Simulation summary

According to r2SCAN+rVV10, the (001) surface of LaCrO4 (space group P21/c) has a semilocal electron affinity of 4.79 eV and a semilocal ionisation energy of 5.11 eV.
According to r2SCAN, the (112) surface of Ta2B (space group I4/mcm) has a work function of 3.4 eV.
At the r2SCAN level, the Mn$_6$FeSnN$_2$ (100) surface (space group #123) (remark: on the Mn2FeSn side of (100), next to Fe and Mn) shows an energy of H2's fragments side by side in r2SCAN of -0.86 eV.
According to r2SCAN+rVV10, TlSe-type InGaTe$_2$ has a volume of 30 Å³ per atom.